First-principles data

According to rev-vdW-DF2, RuCoPtNi (Pmmm, #47) has a total magnetic moment per atom of 0.57 μB/atom.

At the LDA level, YScO3 (R3c, #161) shows an E_f of -3.92 eV atom⁻¹.